1. CuSiF₆ (P3̄1c, #163): LDA+U maximum atom-resolved spin moment 0.745 Bohr magnetons
2. GaVO₄ (C2/m, #12): r2SCAN lattice parameter a 12.06 angstrom, cell parameter along the b axis 3.627 angstrom, c lattice constant 6.529 angstrom, crystal density 4.502 g/cm^3, mean nearest-neighbour (NN) spacing 1.780 angstrom, conventional unit-cell parameter β 107.5 °
3. HfZr₃Co₄Pt₄In₄ (P4̄3m, #215), up-up-down-down spin configuration: WC density of states N(E) averaged over approximately E_F ± 0.4 eV 0.675 states/eV per atom, maximum atom-resolved spin moment 1.325 Bohr magnetons
4. InB₃N₄ (Amm2, #38), +0.75% (010) biaxial strain: PET-OMAD-S (machine-learned potential) mean atomic volume 10 Å³ per atom
5. Fe₃Cu₅ (P2/m, #10), under 8 GPa: HSE06 (remark: doubtful: the run may have ended in a false, metastable or unconverged electronic or spin state) density of states N(E) averaged over approximately E_F ± 0.4 eV 0.315 states/eV per atom, maximum atom-resolved spin moment 3.300 Bohr magnetons
6. W₂CoNiSi₂ (R3̄m, #166): PBEsol K_0 212 GPa
7. KCN₅O₂ (Cc, #9): HSE06 lattice parameter a 11.58 angstrom, cell parameter along the b axis 5.207 angstrom, c lattice constant 8.802 angstrom, crystal density 1.924 g/cm^3, mean nearest-neighbour (NN) spacing 1.455 angstrom, conventional unit-cell parameter β 94.86 °
8. LaZnSi₂ (P2₁/m, #11): r2SCAN lattice parameter a 4.443 angstrom, cell parameter along the b axis 4.282 angstrom, c lattice constant 8.694 angstrom, crystal density 5.407 g/cm^3, mean nearest-neighbour (NN) spacing 2.620 angstrom, conventional unit-cell parameter β 104.8 °